DFT-PBEsol run on PtNi₄CuAl₆ in P4mm, tetragonal, Va_Ni⁰ (site 1 of 4), 24-atom cell, from the pure elements finished: energy of formation = 1.24 eV
DFT-PBEsol run on ordered BaSe₀.₄S₀.₄Te₀.₂ in Immm, orthorhombic finished: formation energy from the elements = -1.99 eV atom⁻¹
DFT (LDA) run on Ag4Cu, (001) film, about 11 Å thick ({103} on the underlying tetragonal axes), with Zn for the outermost Ag finished: vacuum work function = 4.48 eV
DFT-PBEsol run on CsMo3S3 in P63/m, Ti substituting for Mo, 1 in 12 finished: substitutional energy = -0.54 eV